* monoclinic Sr4RhI3 [P2/c, #13]: r2SCAN+rVV10 plasma frequency 1.01 eV, rms Fermi velocity 2.10 ×10⁵ m/s, resistivity times mean free path 110 ×10⁻¹⁶ Ω m², lowest plasma frequency 0.89 eV, highest plasma frequency 1.21 eV, resistivity times mean free path along best axis 87.5 ×10⁻¹⁶ Ω m²